First-principles data

Formula & Symmetry & Case & Functional & Remark & Binding energy of the complex (positive if association is favoured) [eV] \\
\hline
Mo & Im-3m & H-H pair (interstitial H), 108-site supercell, 3.69 Å apart, sharing no host neighbours, each H beside 4 Mo & r2SCAN & not checked against measurements & -0.005 \\
hexagonal Ru (ruthenium) & P63/mmc, hexagonal & O_i–P_Ru defect pair, supercell of 96 sites, pair distance 2.98 Å, 3 shared host neighbours, O with 4 neighbouring Ru & r2SCAN & not checked against measurements & -0.137 \\